- BaAg2AlS4 [I-42m]: rMS-RPBEl (remark: doubtful: it includes the strain energy of another functional's geometry) formation energy per atom -0.89 eV per atom
- V2NbGe2 [P4/mbm, #127]: PBEsol formation energy per atom -0.33 eV per atom